- antimony at the Σ9 (114)[1-10] symmetric tilt grain boundary in bcc molybdenum, Γ = 1/0.84 atoms/nm²: DFT-r2SCAN (remark: not checked against measurements) free-surface segregation energy from a substitutional site in bulk Mo (negative if bound) (solute left where the cleavage finds it) -2.76 eV